{"compound": "As1 Ca6 P1 Sb2", "space_group": "P21/c", "system": "C_Sb", "method": "r2SCAN+rVV10 with HSE06 band edges", "remark": "further charges may be stable", "transition level above valence band (+3/+2) [eV]": 0.14, "transition level below conduction band (+3/+2) [eV]": 1.55, "transition level above valence band (+2/0) [eV]": 0.53, "transition level below conduction band (+2/0) [eV]": 1.17, "transition level above valence band (0/-1) [eV]": 0.93, "transition level below conduction band (0/-1) [eV]": 0.76}
{"compound": "Tl2GeSe3", "space_group": "P-1", "system": "Pb on Tl's site, site 2i at 0.25 0.18 0.89", "method": "r2SCAN+rVV10 with HSE06 band edges", "transition level above valence band (+1/-1) [eV]": 1.18, "transition level below conduction band (+1/-1) [eV]": 0.42}
{"compound": "CdS", "space_group": "P63mc", "system": "N on S's site, site 2b at 1/3 2/3 0.96", "method": "r2SCAN+rVV10 with HSE06 band edges", "transition level above valence band (+3/+2) [eV]": 0.07, "transition level below conduction band (+3/+2) [eV]": 2.10, "transition level above valence band (0/-1) [eV]": 0.70, "transition level below conduction band (0/-1) [eV]": 1.47}
{"compound": "scheelite LuNbO4", "space_group": "I41/a", "system": "F on O's site", "method": "HSE", "transition level above valence band (+1/0) [eV]": 4.01, "transition level below conduction band (+1/0) [eV]": 1.35}
{"compound": "Mg2 S3 Sr1", "space_group": "P-3m1", "system": "H_i", "method": "DD-RSH-CAM", "transition level above valence band (+1/-1) [eV]": 2.54, "transition level below conduction band (+1/-1) [eV]": 1.65}
{"compound": "Ba3(AsO4)2", "space_group": "R-3m", "system": "interstitial As", "method": "r2SCAN with HSE06 band edges", "transition level above valence band (+3/+1) [eV]": 2.48, "transition level below conduction band (+3/+1) [eV]": 3.81, "transition level above valence band (+1/-1) [eV]": 3.54, "transition level below conduction band (+1/-1) [eV]": 2.74, "transition level above valence band (-1/-3) [eV]": 4.83, "transition level below conduction band (-1/-3) [eV]": 1.45}
{"compound": "ordered Hf0.5Zr0.5O2", "space_group": "Pc", "system": "W_Hf–Ga_Hf pair, an ordered alloy", "method": "PBE0", "remark": "some electrons of Ga_Hf–W_Hf(-4) may be the host's own; some electrons of Ga_Hf–W_Hf(-7) may be the host's own; Ga_Hf–W_Hf(-7) may not be converged; the host may rearrange around Ga_Hf–W_Hf(-7); a level of Ga_Hf–W_Hf may be missing", "transition level above valence band (-4/-7) [eV]": 5.80}
{"compound": "cassiterite (tin dioxide)", "system": "O_i", "method": "DD-RSH-CAM", "transition level above valence band (+2/+1) [eV]": 1.42, "transition level below conduction band (+2/+1) [eV]": 2.71, "transition level above valence band (+1/0) [eV]": 1.48, "transition level below conduction band (+1/0) [eV]": 2.65}